Simulation summary

HSE06 gives a Si dangling bond (backed by three C) with the Si replaced by B, near the interface of Al2O3 on 4H-SiC(0001) (in the 4H-SiC, 0.9 Å away from interface 1 with Al2O3, Si face (0001)) (remark: one site in one model; not checked against measurements) a passivation reaction energy (negative if exothermic) exchanging atoms with α-rhombohedral B and Si (Fermi level at mid-gap of 4H-SiC) of -0.33 eV.